Computed values

Formula, Symmetry, System, Functional, Remark, Specific surface energy [J/m2]
(111)-oriented Cu3Au-type PtCu3 surface, -, 8.6 Å film, MEAM (force field), -, 1.37
(10-10)-oriented wurtzite AlSb surface, P63mc, 11.3 Å film, MS2, doubtful: it includes the strain energy of another functional's geometry, 0.62
(11-20)-oriented Si2CGe surface, R3m, 8.8 Å film, DFT (PBEsol), -, 1.17
(100)-oriented PdSeS surface, Pca21, 5.8 Å film, PET-MAD-S 1.6 (machine-learned potential), -, 0.48